Simulation summary

## trigonal Mg3Pb3P2TeO14 (P321), arsenic substitutional on phosphorus (As_{P}), 1-in-4 replacement
ωB97X results
theoretical width of the largest electronic gap close to EF: 9.538 eV
theoretical occupied-unoccupied gap: 9.538 eV
experiment: undoped Mg3Pb3P2TeO14 (trigonal, P321): band gap = 4.96 eV

## monoclinic NaPb2O6I (P21/c), selenium substitutional on oxygen (Se_{O}) (site 1 of 3), 1-in-24 replacement
PBEsol results
substitution energy: 3.0 eV

## monoclinic PbHfO3 (P21/m), (010)-oriented surface, t_film = 6.9 Å
r2SCAN results
ionization energy: 5.7 eV

## Hf4Pt4Zn3Cd (P-1)
PET-OMat-S (machine-learned potential) results
transverse sound velocity vt of the polycrystalline aggregate: 1.988 km s⁻¹
Debye temperature derived from elastic moduli: 254.6 K

## orthorhombic GaAlSb2 (C222), neutral missing antimony atom (v_{Sb}) (site 1 of 2), 24 atoms/cell
r2SCAN+D3(BJ) results
net μ_spin per cell: 0.968 Bohr magnetons
largest local magnetic moment (spin contribution): 0.122 Bohr magnetons

## orthorhombic SrPbSn2O6 (Imm2), neutral missing tin atom (v_{Sn}), pure-element reservoirs, 30-atom supercell
SevenNet-0 (machine-learned potential) results
formation energy E_f: 6.1 eV

## hexagonal Ti4InSiC2 (P-6m2)
HSE06 results
density of electronic states g(E) within roughly 0.4 eV on either side of the Fermi level: 0.297 states/eV per atom

## monoclinic V2CrS6 (C2/m), 2D sheet, 2-layer
rVV10 results
total magnetic moment per atom: 0.2 μB per atom

## orthorhombic BaSr3Ni2H8 (Amm2)
PBEsol results
electron effective mass: 0.31 m0

## Sc2CrC2 (C2/m), (001) surface, 16.5 Å film
HSE03 results
WF: 3.2 eV

## monoclinic In3Ga2As4Sb (Cm), neutral missing arsenic atom (v_{As}) (site 3 of 4), pure-element reservoirs, 30-atom supercell
PBEsol results
formation energy E_f: 2.4 eV

## ScGa2AlO6 (C2/c)
PBEsol results
E_f: -2.6 eV/atom

## tetragonal Ba2HfSe4 (I4/mmm), (100)-oriented surface, t_film = 10.2 Å
HISS results
theoretical lowest direct bandgap: 2.540 eV

## LiC2HO2 (P-1), S substituting for O (site 2 of 2), 1 in 16
GW (G0W0@r2SCAN) results
theoretical width of the largest electronic gap close to EF: 4.819 eV
theoretical occupied-unoccupied gap: 4.819 eV

## triclinic Au5BiS4 (P-1), (100)-oriented surface, t_film = 4.0 Å
r2SCAN+SOC results
theoretical E_gap: 0.0 eV

## monoclinic Ag3Al5 (Cm), (010)-oriented surface, t_film = 7.3 Å
PBEsol results
surface energy σ: 1.1 J/m²

## tetragonal CaMgY2 (P4/mmm), (110)-oriented surface, t_film = 10.6 Å
HSE06 results
WF: 3.1 eV

## GaAl4P2As3 (I-4m2)
PBEsol results
theoretical width of the largest electronic gap close to EF: 1.363 eV
theoretical occupied-unoccupied gap: 1.363 eV

## rhombohedral Sc2BiSe (R-3m), (10-10)-oriented surface, t_film = 4.6 Å
PBEsol results
WF: 4.1 eV

## rhombohedral Sr2Rh3Sn (R-3m)
r2SCAN results
density of electronic states g(E) within roughly 0.4 eV on either side of the Fermi level: 0.576 states/eV per atom

## tetragonal LaMn2BSi2 (P4/mmm), gallium substitutional on silicon (Ga_{Si}), 1-in-8 replacement
PBEsol results
substitution energy: 0.4 eV

## orthorhombic In2AlSb3 (Imm2), (010)-oriented surface, t_film = 6.8 Å
HSE06 results
theoretical lowest direct bandgap: 1.320 eV

## rhombohedral Hg3ZnTe4 (R3m), (11-20)-oriented surface, t_film = 6.8 Å
HISS results
theoretical E_gap: 1.8 eV

## tetragonal BaAuIn2Ge (I4mm), (100)-oriented surface, t_film = 7.0 Å
HSEsol results
theoretical E_gap: 0.0 eV

## orthorhombic KGa (Pnma), (001)-oriented surface, t_film = 12.7 Å
mTASK results
remark: doubtful
density of electronic states g(E) within roughly 0.2 eV on either side of the Fermi level: 0.331 states/eV per atom

## BaScCuSe3 (P21/m)
PBEsol results
remark: without LO-TO splitting
highest phonon wavenumber at q = 0 (without LO–TO splitting): 260 cm^-1

## triclinic In2Ga3Al3Sb8 (P1), tin substitutional on antimony (Sn_{Sb}) (site 6 of 8), 1-in-16 replacement
HSE06 results
theoretical occupied-unoccupied gap: 0.000 eV

## monoclinic Ir2O2F3 (C2/c)
BEEF-vdW results
density of electronic states g(E) within roughly 0.4 eV on either side of the Fermi level: 0.425 states/eV per atom

## hexagonal Tl3PO4 (P63), antimony substitutional on phosphorus (Sb_{P}), 1-in-4 replacement
PBEsol results
substitution energy: 5.0 eV

## orthorhombic YB2C (Pbam)
PET-OMat-S (machine-learned potential) results
bulk modulus K: 175 GPa

## Nb4AuSiC2 (P-6m2), neutral Si vacancy, 32-atom cell
r2SCAN+SOC results
density of electronic states g(E) within roughly 0.4 eV on either side of the Fermi level: 0.461 states/eV per atom

## monoclinic Hf2ZrFe4Ge4 (C2/m), neutral hafnium on the germanium site (Hf_{Ge}) (6-fold site), 33 atoms/cell
r2SCAN results
remark: doubtful: the cells may differ in a second way, such as a distortion that only some of them made, so their differences needn't come from the stated change
maximum host-atom displacement Δr_max: 0.318 Å